- clean ruthenium (0001) surface, bis(ethylcyclopentadienyl)ruthenium adsorbed on a full inhibitor layer of butyltrihydroxysilane (bound by Si(nBu)(OH)3 → SiC4H11O3* + ½ H2; 5.1 per nm²), slab cell with a surface area of 1.57 nm²: transition-state theory on rev-vdW-DF2//r2SCAN+rVV10 (remark: not checked against measurements; with estimated vibrations) common logarithm of k_des in s⁻¹ for the molecularly adsorbed species leaving intact at 150 °C 12.5
- amorphous Ta2O5 with 4.7 OH per nm², carrying the product of Ru(PhEt)(Et-chd) → RuC8H12* + C8H10* (and then C8H10 leaves to the gas), H2 adsorbed, slab cell with a surface area of 1.27 nm²: transition-state theory on HSE06-D3(BJ)//r2SCAN+rVV10 (remark: not checked against measurements; includes a rearrangement of the surface; one patch of a glass that a learned potential made; the precursor's own reaction is doubtful; the slab has a lower form) common logarithm of k_des in s⁻¹ for the molecularly adsorbed species leaving intact at 150 °C 12.7
- clean (001) surface of C54-type TiSi2, tetrakis(dimethylamido)hafnium adsorbed on a full inhibitor layer of ethanol (bound by EtOH → C2H5O* + H*; 5.1 per nm²), less one molecule per cell,, slab cell with a surface area of 1.57 nm²: transition-state theory on rev-vdW-DF2//r2SCAN+rVV10 (remark: not checked against measurements; the slab has a lower form; with estimated vibrations) common logarithm of k_des in s⁻¹ for the molecularly adsorbed species leaving intact at 150 °C 11.8
- clean copper (111) surface, triethylaluminium adsorbed on a full inhibitor layer of aniline (bound by aniline → C6H6N* + ½ H2; 5.4 per nm²), slab cell with a surface area of 1.48 nm²: transition-state theory on optB88-vdW//r2SCAN+rVV10 (remark: not checked against measurements; with estimated vibrations) common logarithm of k_des in s⁻¹ for the molecularly adsorbed species leaving intact at 150 °C 10.4, common logarithm of k_des in s⁻¹ for the molecularly adsorbed species leaving intact at 250 °C 11.8, common logarithm of k_des in s⁻¹ for the molecularly adsorbed species leaving intact at 350 °C 12.7
- disordered RuO2 layer on Ru(0001), with 3.8 OH per nm² (a model of ruthenium's native oxide), carrying the product of MoCl5 → MoCl4* + Cl*, H2 adsorbed, slab cell with a surface area of 1.57 nm²: transition-state theory on rev-vdW-DF2//r2SCAN+rVV10 (remark: not checked against measurements; a structure isn't fully relaxed; its electronic state is in doubt; one patch of a glass that a learned potential made; the precursor's own reaction is doubtful) common logarithm of k_des in s⁻¹ for the molecularly adsorbed species leaving intact at 250 °C 12.9, common logarithm of k_des in s⁻¹ for the molecularly adsorbed species leaving intact at 350 °C 12.8, common logarithm of k_des in s⁻¹ for the molecularly adsorbed species leaving intact at 450 °C 12.8
- amorphous SiO2 with 4.1×10¹⁴ OH/cm², (tert-butylimido)tris(dimethylamido)tantalum adsorbed on a full inhibitor layer of (dimethylamino)trimethylsilane (bound by SiMe3(NMe2) + H* → SiC3H9* + C2H7N; 2.8 per nm²), less one molecule per cell,, slab cell with a surface area of 1.45 nm²: transition-state theory on ωB97M-V//r2SCAN+rVV10 (remark: not checked against measurements; one patch of a glass that a learned potential made; the slab has a lower form; with estimated vibrations) common logarithm of k_des in s⁻¹ for the molecularly adsorbed species leaving intact at 150 °C 10.7, common logarithm of k_des in s⁻¹ for the molecularly adsorbed species leaving intact at 250 °C 12.5
- Si0.5Ge0.5(100), with OH on each dimer's Si and H on its Ge, on alternate sides of the row, tricarbonyl(trimethylenemethane)ruthenium adsorbed on a full inhibitor layer of (dimethylamino)trimethylsilane (bound by SiMe3(NMe2) + H* → SiC3H9* + C2H7N; 3.3 per nm²), less one molecule per cell,, 1.22 nm² cell: transition-state theory on optB88-vdW//r2SCAN+rVV10 (remark: not checked against measurements; one random arrangement of the alloy; with estimated vibrations) common logarithm of k_des in s⁻¹ for the molecularly adsorbed species leaving intact at 150 °C 10.0, common logarithm of k_des in s⁻¹ for the molecularly adsorbed species leaving intact at 250 °C 11.5, common logarithm of k_des in s⁻¹ for the molecularly adsorbed species leaving intact at 350 °C 12.5
- bare W(110), TaCl5 adsorbed on a full inhibitor layer of butanethiol (bound by BuSH → C4H9S* + ½ H2; 6.1 per nm²), 1.48 nm² cell: transition-state theory on rev-vdW-DF2//r2SCAN+rVV10 (remark: not checked against measurements; with estimated vibrations) common logarithm of k_des in s⁻¹ for the molecularly adsorbed species leaving intact at 250 °C 12.2
- clean molybdenum (110) surface, bis(ethylbenzene)molybdenum adsorbed on a full inhibitor layer of butylphosphonic acid (bound by BuPO3H2 → PC4H10O3* + ½ H2; 5.9 per nm²), less one molecule per cell,, slab cell with a surface area of 1.54 nm²: transition-state theory on optB88-vdW//r2SCAN+rVV10 (remark: not checked against measurements; the reference layer relaxed to a lower form; with estimated vibrations) common logarithm of k_des in s⁻¹ for the molecularly adsorbed species leaving intact at 150 °C 9.8, common logarithm of k_des in s⁻¹ for the molecularly adsorbed species leaving intact at 250 °C 11.5, common logarithm of k_des in s⁻¹ for the molecularly adsorbed species leaving intact at 350 °C 12.6
- amorphous HfO2 with 6.7×10¹⁴ OH/cm², HfI4 adsorbed on a full inhibitor layer of bis(dimethylamino)dimethylsilane (bound by SiMe2(NMe2)2 + H* → SiC4H12N* + C2H7N; 1.7 per nm²), less one molecule per cell,, slab cell with a surface area of 1.19 nm²: transition-state theory on HSE06-D3(BJ)//r2SCAN+rVV10 (remark: not checked against measurements; one patch of a glass that a learned potential made; with estimated vibrations) common logarithm of k_des in s⁻¹ for the molecularly adsorbed species leaving intact at 150 °C -4.0, common logarithm of k_des in s⁻¹ for the molecularly adsorbed species leaving intact at 250 °C 0.4, common logarithm of k_des in s⁻¹ for the molecularly adsorbed species leaving intact at 350 °C 3.3
- bare TiN(100), MoO2Cl2 adsorbed on a full inhibitor layer of methanethiol (bound by MeSH → CH3S* + ½ H2; 6.2 per nm²), 1.78 nm² cell: transition-state theory on r2SCAN+rVV10 (remark: not checked against measurements; it binds more strongly between the inhibitors; its electronic state is in doubt; rates may be too high at low temperature; with estimated vibrations) common logarithm of k_des in s⁻¹ for the molecularly adsorbed species leaving intact at 250 °C 12.3
- hydroxylated monoclinic ZrO2(-111), with 4.5 bridging OH per nm², carrying the product of O-H* + Mo(NtBu)2(NMe2)2 → O-Mo(NtBu)2(NMe2)* + HNMe2, H2 adsorbed, 1.33 nm² cell: transition-state theory on rev-vdW-DF2//r2SCAN+rVV10 (remark: not checked against measurements) common logarithm of k_des in s⁻¹ for the molecularly adsorbed species leaving intact at 250 °C 13.0, common logarithm of k_des in s⁻¹ for the molecularly adsorbed species leaving intact at 350 °C 13.0, common logarithm of k_des in s⁻¹ for the molecularly adsorbed species leaving intact at 450 °C 13.0
- Si(100)-(2×1), with one H on each dimer atom, bis(acetylacetonato)dicarbonylruthenium adsorbed, 2.36 nm² cell: transition-state theory on HSE06-D3(BJ)//r2SCAN+rVV10 (remark: not checked against measurements) common logarithm of k_des in s⁻¹ for the molecularly adsorbed species leaving intact at 150 °C 11.5, common logarithm of k_des in s⁻¹ for the molecularly adsorbed species leaving intact at 250 °C 12.9
- Mo native oxide, modeled as a-MoO3 with 4.1 OH/nm², tricarbonyl(trimethylenemethane)ruthenium adsorbed on a full inhibitor layer of ethanol (bound by EtOH + OH* → C2H5O* + H2O; 3.4 per nm²), less one molecule per cell,, slab cell with a surface area of 1.46 nm²: transition-state theory on rev-vdW-DF2//r2SCAN+rVV10 (remark: not checked against measurements; one patch of a glass that a learned potential made; with estimated vibrations) common logarithm of k_des in s⁻¹ for the molecularly adsorbed species leaving intact at 150 °C 12.2
- β-Si3N4(0001) with 6.0 Cl and 6.0 NH per nm², tricarbonyl(2,3-dimethylbutadiene)ruthenium adsorbed, 1.50 nm² cell: transition-state theory on optB88-vdW//r2SCAN+rVV10 (remark: not checked against measurements) common logarithm of k_des in s⁻¹ for the molecularly adsorbed species leaving intact at 150 °C 11.8, common logarithm of k_des in s⁻¹ for the molecularly adsorbed species leaving intact at 250 °C 13.0
- native oxide of Co metal (wurtzite CoO(0001) model, 5.7 bridging OH groups per nm²), tetrakis(dimethylamido)hafnium adsorbed on a full inhibitor layer of bis(dimethylamino)dimethylsilane (bound by SiMe2(NMe2)2 + H* → SiC4H12N* + C2H7N; 2.8 per nm²), slab cell with a surface area of 1.40 nm²: transition-state theory on optB88-vdW//r2SCAN+rVV10 (remark: not checked against measurements; this method nearly closes the oxide's gap; with estimated vibrations) common logarithm of k_des in s⁻¹ for the molecularly adsorbed species leaving intact at 150 °C 10.2, common logarithm of k_des in s⁻¹ for the molecularly adsorbed species leaving intact at 250 °C 11.9, common logarithm of k_des in s⁻¹ for the molecularly adsorbed species leaving intact at 350 °C 13.1
- Cu2O(100) with 5.6 bridging OH per nm² (a model of copper's native oxide), carrying the product of MoCp2H2 → MoH(C5H5)2* + H*, H2 adsorbed, slab cell with a surface area of 1.43 nm²: transition-state theory on rev-vdW-DF2//r2SCAN+rVV10 (remark: not checked against measurements) common logarithm of k_des in s⁻¹ for the molecularly adsorbed species leaving intact at 150 °C 12.4, common logarithm of k_des in s⁻¹ for the molecularly adsorbed species leaving intact at 250 °C 12.4, common logarithm of k_des in s⁻¹ for the molecularly adsorbed species leaving intact at 350 °C 12.4, common logarithm of k_des in s⁻¹ for the molecularly adsorbed species leaving intact at 450 °C 12.4
- AlN(0001), with NH2 on three in four of the top Al atoms and NH3 on the rest, carrying the product of Ru(chd)(CO)3 → Ru(chd)(CO)2* + CO, H2 adsorbed, slab cell with a surface area of 1.00 nm²: transition-state theory on rev-vdW-DF2//r2SCAN+rVV10 (remark: not checked against measurements; the polar slab has an unscreened field) common logarithm of k_des in s⁻¹ for the molecularly adsorbed species leaving intact at 150 °C 12.8
- amorphous InGaZnO4 with 6.9×10¹⁴ OH/cm², tricarbonyl(trimethylenemethane)ruthenium adsorbed on a full inhibitor layer of aniline (bound by aniline + OH* → C6H6N* + H2O; 4.3 per nm²), slab cell with a surface area of 1.16 nm²: transition-state theory on HSE06-D3(BJ)//r2SCAN+rVV10 (remark: not checked against measurements; one patch of a glass that a learned potential made; the slab has a lower form; with estimated vibrations) common logarithm of k_des in s⁻¹ for the molecularly adsorbed species leaving intact at 150 °C 12.3
- (0001) face of 4H-SiC with a single hydrogen atom on every outermost silicon, (cyclopentadienyl)tris(dimethylamido)hafnium adsorbed, slab cell with a surface area of 0.98 nm²: transition-state theory on ωB97M-V//r2SCAN+rVV10 (remark: not checked against measurements; on the hexagonally stacked one of this polytype's two terraces) common logarithm of k_des in s⁻¹ for the molecularly adsorbed species leaving intact at 150 °C 10.7, common logarithm of k_des in s⁻¹ for the molecularly adsorbed species leaving intact at 250 °C 12.2
- clean cobalt (0001) surface, tetrakis(dimethylamido)hafnium adsorbed on a full inhibitor layer of butanal (bound by butanal → C4H7O* + ½ H2; 6.1 per nm²), slab cell with a surface area of 1.47 nm²: transition-state theory on optB88-vdW//r2SCAN+rVV10 (remark: not checked against measurements; with estimated vibrations) common logarithm of k_des in s⁻¹ for the molecularly adsorbed species leaving intact at 150 °C 11.2, common logarithm of k_des in s⁻¹ for the molecularly adsorbed species leaving intact at 250 °C 12.7
- clean germanium (100) surface with p(2×2) ordering of buckled dimers, Si3H8 adsorbed, slab cell with a surface area of 1.28 nm²: transition-state theory on rev-vdW-DF2//r2SCAN+rVV10 (remark: this method missed its lab check on desorption) common logarithm of k_des in s⁻¹ for the molecularly adsorbed species leaving intact at 150 °C 12.0
- clean NiSi(010) (Pnma setting, b the shortest axis), bis(ethylcyclopentadienyl)ruthenium adsorbed on a full inhibitor layer of butanethiol (bound by BuSH → C4H9S* + H*; 4.4 per nm²), less one molecule per cell,, slab cell with a surface area of 1.13 nm²: transition-state theory on optB88-vdW//r2SCAN+rVV10 (remark: not checked against measurements; a better pose may have been missed; the reference layer relaxed to a lower form; the slab has a lower form; with estimated vibrations) common logarithm of k_des in s⁻¹ for the molecularly adsorbed species leaving intact at 150 °C 9.4, common logarithm of k_des in s⁻¹ for the molecularly adsorbed species leaving intact at 250 °C 11.1, common logarithm of k_des in s⁻¹ for the molecularly adsorbed species leaving intact at 350 °C 12.3
- amorphous TiO2 with 4.1 OH per nm², carrying the product of O-H* + Mo(PhEt)2 → O-Mo(PhEt)(PhEt·H)*, H2 adsorbed, 1.46 nm² cell: transition-state theory on rev-vdW-DF2//r2SCAN+rVV10 (remark: not checked against measurements; one patch of a glass that a learned potential made; the precursor's own reaction is doubtful) common logarithm of k_des in s⁻¹ for the molecularly adsorbed species leaving intact at 150 °C 12.2, common logarithm of k_des in s⁻¹ for the molecularly adsorbed species leaving intact at 250 °C 12.2, common logarithm of k_des in s⁻¹ for the molecularly adsorbed species leaving intact at 350 °C 12.2, common logarithm of k_des in s⁻¹ for the molecularly adsorbed species leaving intact at 450 °C 12.2